First-principles data

At the r2SCAN+D3(BJ) level, KBrCl2 (space group P63/mmc) shows a mean electronic relative permittivity of 2.560, a long-wavelength refractive index (mean over directions) of 1.600 and a birefringence (extraordinary less ordinary index) of 0.558.